Relaxed structures from a DFT study of the aqueous cleavage of the Zr-N bond of ZrF3-NH2 (a cluster model of the oxidised surface of a nitride of Zr) by HF; 3 further explicit waters

They can include metastable forms and fragments. Learned potentials proposed many of the starting structures.

The reactants' complex (4 F, 9 H, 1 N, 3 O and 1 Zr atoms, singlet), relaxed in B3LYP-D4 in a continuum of water:
18
pbc="F F F"
F 0.002 -2.178 2.35
Zr 0.103 -1.633 0.461
F 1.46 -2.946 -0.11
F -1.569 -2.544 -0.067
N -1.273 0.168 1.148
F 1.291 2.231 0.477
O -0.108 -0.7 -1.558
O 0.123 1.87 -1.827
O 1.564 -0.088 0.739
H -0.877 0.69 1.936
H -2.193 -0.165 1.453
H -1.441 0.851 0.404
H -0.031 0.305 -1.7
H -0.793 -1.024 -2.165
H 0.538 2.124 -0.958
H -0.745 2.302 -1.838
H 2.501 -0.311 0.621
H 1.448 1.047 0.632

The products' complex (4 F, 9 H, 1 N, 3 O and 1 Zr atoms, singlet), relaxed in B3LYP-D4 in a continuum of water:
18
pbc="F F F"
F -2.005 2.359 0.994
Zr -1.737 0.427 0.507
F -2.922 0.653 -1.1
F -0.105 0.374 1.75
N 1.549 -1.737 -0.991
F -1.047 -1.341 -0.284
O -3.035 -0.358 1.734
O 2.138 0.702 0.343
O -0.152 1.279 -1.005
H 1.951 -2.604 -0.619
H 0.527 -1.691 -0.772
H 2.004 -0.913 -0.547
H -0.305 2.173 -1.35
H -3.707 -0.758 2.294
H 1.691 -1.707 -2.006
H 2.865 1.265 0.645
H 0.783 1.255 -0.685
H 1.506 0.621 1.093

An intermediate (4 F, 9 H, 1 N, 3 O and 1 Zr atoms, singlet), relaxed in B3LYP-D4 in a continuum of water:
18
pbc="F F F"
F 1.456 -2.58 1.574
Zr -0.133 -1.472 1.217
F -1.141 -2.898 0.273
F -1.068 -1.629 2.955
N 0.867 -1.107 -0.911
F 0.771 0.284 1.622
O 1.392 2.3 -0.089
O -1.729 -0.125 0.396
O -1.074 1.861 -1.146
H 1.833 -0.777 -0.834
H 0.367 -0.406 -1.466
H 1.297 1.574 0.565
H -0.167 2.111 -0.83
H 2.113 2.02 -0.673
H -2.543 -0.525 0.051
H 0.894 -1.961 -1.477
H -1.618 2.656 -1.034
H -1.516 0.674 -0.194
